DFT results

ramsdellite TiO2 [Pnma] (+3% uniaxial strain along [010]) was studied in r2SCAN, where its mean electron mass equals 2.76 electron masses. Experimentally, unstrained TiO2 (anatase, I41/amd) has an electron mass of 1 m_e (approximate). Within PBEsol, α-MoNiO4 [C2/m, no. 12] (under biaxial strain of +2.4% in the (001) plane) is found to have a mean electron mass of 1.64 electron masses. K5AgO2Te [P4/mmm] was studied in AK13 (remark: doubtful), where its mean electron mass equals 1.41 electron masses. Within r2SCAN, ZrAl2BaO6 [P21/c, no. 14] (at a pressure of 10 GPa) (remark: doubtful: two programs disagree under PBEsol) is found to have a mean electron mass of 0.88 electron masses. ZnGaNO [Pca21] (+3% uniaxial strain along [100], other dimensions held) was studied in r2SCAN, where its mean electron mass equals 0.17 electron masses. Within PBEsol, Cs5AgAs2 [R-3m] is found to have a mean electron mass of 0.20 electron masses. C4H6N2Te3 [P21/c, no. 14] was studied in r2SCAN+D4, where its mean electron mass equals 2.63 electron masses. Within r2SCAN, HgCu2SiS4 [I-42m, no. 121] (at a pressure of 2 GPa) is found to have a mean electron mass of 0.19 electron masses. Within PBEsol, Sc5AgSe8 [I-4] is found to have a mean electron mass of 0.74 electron masses. Se [C2/c, no. 15] was studied in r2SCAN+D3(BJ) (remark: doubtful: it relaxed to a cell whose proportions differ from the given one's by over 8%), where its mean electron mass equals 0.36 electron masses. Within PBEsol, ZnAg2SiO4 [Pc, no. 7] (under biaxial strain of +1.6% in the (001) plane, other dimensions fixed) is found to have a mean electron mass of 0.30 electron masses. Within HSE06+D3, CH4N2Se [Pmc21, no. 26] (under +5.4% shear between [100] and [001]) is found to have a mean electron mass of 1.82 electron masses.